{"compound": "hexagonal ordered Ta0.5Nb0.5N", "space_group": "P-6m2, no. 187", "system": "(11-20)-oriented surface, 4.5 Å thick layer", "method": "PBE", "density of states within about 0.2 eV of the Fermi level [states/eV per atom]": 0.706}
{"compound": "Al1 Ta1", "system": "(110)-oriented film, t_film ≈ 12 Å, surface ∥ parent {100}_cubic", "method": "PBEsol", "density of states within about 0.2 eV of the Fermi level [states/eV per atom]": 0.549}
{"compound": "θ-TaN", "space_group": "P-6m2", "system": "(11-20) surface, 5.9 Å film", "method": "revPBE", "density of states within about 0.2 eV of the Fermi level [states/eV per atom]": 0.560}
{"compound": "tetragonal Ag1 O4 Sr2", "space_group": "I4/mmm, no. 139", "system": "(001)-oriented surface, 12.5 Å thick layer", "method": "vdW-DF", "remark": "doubtful", "density of states within about 0.2 eV of the Fermi level [states/eV per atom]": 0.296}
{"compound": "beta-MoB", "space_group": "Cmcm", "method": "WC", "density of states within about 0.2 eV of the Fermi level [states/eV per atom]": 0.456, "mean Fermi velocity [10⁵ m/s]": 5.748}
{"compound": "Fe4Ni", "space_group": "C2/m", "system": "(100) surface, 5.7 Å film", "method": "revPBE", "density of states within about 0.2 eV of the Fermi level [states/eV per atom]": 0.990, "spin polarisation near the Fermi level [%]": -67.83, "largest spin moment on one atom [μB]": 2.967}
{"compound": "NiAs-type SnCu", "space_group": "P6_3/mmc, no. 194", "method": "LDA", "density of states within about 0.2 eV of the Fermi level [states/eV per atom]": 0.301, "mean Fermi velocity [10⁵ m/s]": 11.70}
{"compound": "HfCoNiSi2", "space_group": "I-4m2", "system": "(100) surface, 5.6 Å film", "method": "PBE", "density of states within about 0.2 eV of the Fermi level [states/eV per atom]": 0.940, "spin polarisation near the Fermi level [%]": -5.20, "largest spin moment on one atom [μB]": 0.289}